Computed values

CdMg3S2Se2 [Cmm2] (+0.75% biaxial strain in the (001) plane) was studied in GGA-PBE, where its calculated VBM–CBM gap equals 2.23 eV.